Within r2SCAN+rVV10, the reaction AsH2C(CH3)3(g) → AsHC(CH3)3* + H* (dissociative adsorption; AsHC(CH3)3 goes to the Ga atom and H to the As atom) at two top atoms that face each other across a trough (bare Ga and bare As) on bare GaAs(110) (1.35 nm² cell) is found to have a length of the new As-Ga bond in the product of 2.46 Å and a length of the new H-As bond in the product of 1.51 Å.